Computed values

formula & case & theory & remark & result \\
\hline
MoI* + H* → Mo* + HI* on Mo(111) & - & harmonic transition-state theory on rev-vdW-DF2 & this method missed its lab check on barriers & log10 of the forward rate constant in s⁻¹ (200 °C, per site at unit coverages) -12.4; log10 of the forward rate constant in s⁻¹ (300 °C, per site at unit coverages) -7.9; log10 of the forward rate constant in s⁻¹ (400 °C, per site at unit coverages) -4.8; log10 of the backward rate constant in s⁻¹ (300 °C, per site at unit coverages) 12.0 \\
the reaction Co(iPr-dad)2* → Co(CH3CH(CH3)NCHCNCH(CH3)CH3)(iPr-dad)* + H* on Si-terminated CoSi2(111) & iPr-dad: 1,4-diisopropyl-1,4-diazabutadiene & harmonic transition-state theory on rev-vdW-DF2 & this method missed its lab check on barriers & log10 of the forward rate constant in s⁻¹ (200 °C) 6.0; log10 of the forward rate constant in s⁻¹ (300 °C) 7.2; log10 of the forward rate constant in s⁻¹ (400 °C) 8.1; log10 of the reaction probability per collision from the gas (300 °C) -0.8 \\
SiIOC(CH$_{3}$)(CHC(CH$_{3}$)(O))(a) fragmentation to acac(a) + SiI(a) on (011)-oriented IrSi with a terminating layer of Si (axes chosen so that b < a < c) & acac: acetylacetonate & harmonic transition-state theory on RPBE//rev-vdW-DF2 & a much lower path may exist & log10 of the forward rate constant in s⁻¹ (200 °C) 2.9; log10 of the forward rate constant in s⁻¹ (300 °C) 4.7; log10 of the forward rate constant in s⁻¹ (400 °C) 5.9 \\
SiF$_{3}$I* dissociation to SiF$_{3}$* and I* on Mo/Si-terminated t-MoSi$_{2}$(110) & - & harmonic transition-state theory on r²SCAN+rVV10//rev-vdW-DF2 & the same calculation in rev-vdW-DF2 missed its lab check on barriers; DFT didn't follow the whole path & log10 of the forward rate constant in s⁻¹ (200 °C) 10.7; log10 of the forward rate constant in s⁻¹ (300 °C) 11.0; log10 of the forward rate constant in s⁻¹ (400 °C) 11.2; log10 of the backward rate constant in s⁻¹ (300 °C, per site at unit coverages) -1.3; log10 of the reaction probability per collision from the gas (300 °C) 0.0 \\
CCC* dissociation into C2* and C* on Rh(111) & - & harmonic transition-state theory on RPBE//rev-vdW-DF2 & the barrier may be too low, as DFT didn't follow the whole path & log10 of the forward rate constant in s⁻¹ (200 °C) 0.7; log10 of the forward rate constant in s⁻¹ (300 °C) 2.8; log10 of the forward rate constant in s⁻¹ (400 °C) 4.4; log10 of the backward rate constant in s⁻¹ (300 °C, per site at unit coverages) 1.0 \\
reaction Cu(iPr-amd)* → Cu(CH3CH(CH2)NC(CH3)NCH(CH3)CH3)* + H* on Al-terminated θ-CuAl2(001) precovered with 6.6 CH3 per nm² & 1.83 nm² cell, iPr-amd: N,N'-diisopropylacetamidinate & harmonic transition-state theory on r²SCAN+rVV10//rev-vdW-DF2 & the same calculation in rev-vdW-DF2 missed its lab check on clean surfaces' barriers; the surface itself rearranges; the layer rearranges into a higher form than its reference, and a lower one may exist; may be too fast, as any rise to the separated fragments isn't counted & log10 of the forward rate constant in s⁻¹ (200 °C) -3.9; log10 of the forward rate constant in s⁻¹ (300 °C) -1.0; log10 of the forward rate constant in s⁻¹ (400 °C) 1.0; log10 of the reaction probability per collision from the gas (300 °C, if the layer doesn't block it) 0.0 \\
the reaction CCHC(C)CHO* → CCHC(C)CO* + H* on Ru(10-11) & - & harmonic transition-state theory on optB88-vdW//rev-vdW-DF2 & the same calculation in rev-vdW-DF2 missed its lab check on barriers & log10 of the forward rate constant in s⁻¹ (200 °C) 5.3; log10 of the forward rate constant in s⁻¹ (300 °C) 6.7; log10 of the forward rate constant in s⁻¹ (400 °C) 7.7; log10 of the backward rate constant in s⁻¹ (300 °C, per site at unit coverages) 6.6 \\
cleavage of chlorine from surface-bound MoCl$_{4}$, with MoCl$_{3}$ and Cl both staying adsorbed, on Mo$_{3}$Si(110) terminated by silicon & - & harmonic transition-state theory on optB88-vdW//rev-vdW-DF2 & the same calculation in rev-vdW-DF2 missed its lab check on barriers; it probably has a faster way to split & log10 of the forward rate constant in s⁻¹ (200 °C) 11.1; log10 of the forward rate constant in s⁻¹ (300 °C) 11.4; log10 of the forward rate constant in s⁻¹ (400 °C) 11.7; log10 of the backward rate constant in s⁻¹ (300 °C, per site at unit coverages) 7.2; log10 of the reaction probability per collision from the gas (300 °C) 0.0 \\
loss of one H atom from adsorbed SiHN(CH$_{3}$)$_{2}$ to the Ni/Si-terminated NiSi(111) surface, leaving SiN(CH$_{3}$)$_{2}$* and H* & - & harmonic transition-state theory on rev-vdW-DF2 & this method missed its lab check on barriers & log10 of the forward rate constant in s⁻¹ (200 °C) 7.0; log10 of the forward rate constant in s⁻¹ (300 °C) 8.1; log10 of the forward rate constant in s⁻¹ (400 °C) 8.9; log10 of the backward rate constant in s⁻¹ (300 °C, per site at unit coverages) 4.9 \\
conversion of the ring species cyclo[CH$_{2}$CH$_{2}$CH$_{2}$CH$_{2}$CH$_{2}$]* to cyclo[CH$_{2}$CH$_{2}$CH$_{2}$CH$_{2}$CH]* with release of H* onto Ir(211) & - & harmonic transition-state theory on rev-vdW-DF2 & this method missed its lab check on barriers & log10 of the forward rate constant in s⁻¹ (200 °C) 9.6; log10 of the forward rate constant in s⁻¹ (300 °C) 10.0; log10 of the forward rate constant in s⁻¹ (400 °C) 10.2; log10 of the backward rate constant in s⁻¹ (300 °C, per site at unit coverages) 3.3; log10 of the reaction probability per collision from the gas (300 °C) -0.1 \\
elementary step HCO* → CO* + H* on β-Mo$_{2}$N(001) (Mo/N termination) & - & harmonic transition-state theory on rev-vdW-DF2 & this method missed its lab check on barriers & log10 of the forward rate constant in s⁻¹ (200 °C) 10.5; log10 of the forward rate constant in s⁻¹ (300 °C) 11.0; log10 of the forward rate constant in s⁻¹ (400 °C) 11.3; log10 of the backward rate constant in s⁻¹ (300 °C, per site at unit coverages) 7.7 \\
the reaction Cu(cod)* → Cu(cyclo[CH2CH2CHCHCH2CHCHCH])* + H* on Cu(111) & cod: 1,5-cyclooctadiene & harmonic transition-state theory on RPBE//rev-vdW-DF2 & the barrier may be too low, as DFT didn't follow the whole path & log10 of the forward rate constant in s⁻¹ (200 °C) -1.5; log10 of the forward rate constant in s⁻¹ (300 °C) 1.0; log10 of the forward rate constant in s⁻¹ (400 °C) 2.8; log10 of the backward rate constant in s⁻¹ (300 °C, per site at unit coverages) 8.4 \\
reaction dmbd* → CH3C(CH2)C(CH2)CH2* + H* on Al-terminated RuAl(100) & dmbd: 2,3-dimethylbutadiene & harmonic transition-state theory on rev-vdW-DF2 & this method missed its lab check on barriers & log10 of the forward rate constant in s⁻¹ (200 °C) -0.1; log10 of the forward rate constant in s⁻¹ (300 °C) 2.1; log10 of the forward rate constant in s⁻¹ (400 °C) 3.7; log10 of the backward rate constant in s⁻¹ (300 °C, per site at unit coverages) 4.4; log10 of the reaction probability per collision from the gas (300 °C) 0.0 \\
Al(CH$_{3}$)BrCl* decomposition to AlBrCl* + CH$_{3}$* on an Al-terminated γ-TiAl(110) slab & - & harmonic transition-state theory on optB88-vdW//rev-vdW-DF2 & the same calculation in rev-vdW-DF2 missed its lab check on barriers & log10 of the forward rate constant in s⁻¹ (200 °C) 8.4; log10 of the forward rate constant in s⁻¹ (300 °C) 9.0; log10 of the forward rate constant in s⁻¹ (400 °C) 9.5; log10 of the backward rate constant in s⁻¹ (300 °C, per site at unit coverages) 10.9; log10 of the reaction probability per collision from the gas (300 °C) 0.0 \\
elementary step Al(C$_{2}$H$_{5}$)$_{3}$I* + TaI$_{4}$* → Al(C$_{2}$H$_{5}$)$_{2}$I* + Ta(C$_{2}$H$_{5}$)I$_{4}$* on Al-terminated Al$_{3}$Ta(110) & - & harmonic transition-state theory on RPBE//rev-vdW-DF2 & - & log10 of the forward rate constant in s⁻¹ (200 °C, per site at unit coverages) -9.0; log10 of the forward rate constant in s⁻¹ (300 °C, per site at unit coverages) -5.4; log10 of the forward rate constant in s⁻¹ (400 °C, per site at unit coverages) -2.9; log10 of the backward rate constant in s⁻¹ (300 °C, per site at unit coverages) 3.5 \\
dissociation of SiH$_{2}$N(CH$_{3}$)$_{2}$* into SiHN(CH$_{3}$)$_{2}$* and H* on the Si-terminated TiSi(210) surface (lattice parameters b < c < a) & - & harmonic transition-state theory on r²SCAN+rVV10//rev-vdW-DF2 & the same calculation in rev-vdW-DF2 missed its lab check on barriers & log10 of the forward rate constant in s⁻¹ (200 °C) 10.2; log10 of the forward rate constant in s⁻¹ (300 °C) 10.7; log10 of the forward rate constant in s⁻¹ (400 °C) 11.1; log10 of the backward rate constant in s⁻¹ (300 °C, per site at unit coverages) 11.6 \\